Calculated properties

a Si dangling bond (backed by three C) near the interface of SiO2 on 4H-SiC(11-20), 0.8 Å into the 4H-SiC from interface 2, total charge +1, reaction: Si-H + H in a bond of the channel → bare Si + H2 by DFT-HSE06 (remark: one path at one site in one model; an end point may not be fully relaxed; a higher saddle may be missing; more than one step, with one saddle converged; this method missed its lab check) → energy of the transition state relative to the neutral dangling bond alone, H2 in the gas and a hole at the valence edge of 4H-SiC 0.02 eV